## EuBF4Cl (No. 31)
PBE+U results
formation energy: -3.38 eV/atom

## TiZr2C (No. 194)
DFT (PBEsol) results
formation energy: -0.40 eV/atom